First-principles data

| Crystal | Symmetry | System | Functional | Remark | Result |
|---|---|---|---|---|---|
| 4H-SiC | P63mc | As on Si's site next to C on Si's site, 4H polytype, charge +1, on the Si site with 4 C at 1.88 to 1.89 Å, atom: Si with 4 C at 1.86 to 1.95 Å, 3.1 Å from the defect | r2SCAN | - | net Bader charge on Si in the ground state 2.72 e; shift in the QTAIM atomic charge of Si from its value in the defect-free crystal -0.02 e |
| OH/H-terminated Si(100)-(2×1) (one of each per dimer, all OH on the same side of the dimer row) | - | Si atom (in SiH2; bonded to 2 H, and to O and Si of the surface) of reacted SiH2 (turned into H3OSi (with OH from the slab, on Si)), adsorbed at a surface density of 0.85 × 10¹⁴ per cm² | r²SCAN on r²SCAN+rVV10 geometries | the surface is metastable, as it has a lower form; other products may be lower | net Bader charge of the silicon atom in the ground state 2.26 e; Bader charge on core-ionised Si, counting the hole's positive charge 1.29 e; change in adsorbate Bader electron population from the ground state to the core-hole state (overestimates electron transfer) 1.17 |
| bare β-Si3N4(0001) | - | Si atom (in C5H16NSi2; bonded to N and 2 C, and to N of the surface) of reacted SiMe3(NHSiMe3) (split into C5H16NSi2 (on N and Si) and CH3 (on Si)), coverage 0.67 per nm² | r²SCAN on r²SCAN+rVV10 geometries | the surface is metastable, as it has a lower form; other products may be lower | net Bader charge of the silicon atom in the ground state 2.90 e; Bader charge on core-ionised Si, counting the hole's positive charge 2.33 e; change in adsorbate Bader electron population from the ground state to the core-hole state (overestimates electron transfer) 0.37 |